PET-OMat-S (machine-learned potential) run on tetragonal Mn2Cu2N (space group P4/mmm) finished: mixing enthalpy with respect to Pm-3m Cu4N and Pm-3m Mn4N = 189.7 meV per atom